Q: What does PBE0 give for benitoite-type BaO9Si3Ti?
A: The elastic stiffness coefficient c33 is 228 GPa, the elastic stiffness coefficient c44 is 60.3 GPa and the elastic stiffness coefficient c66 is 64.2 GPa.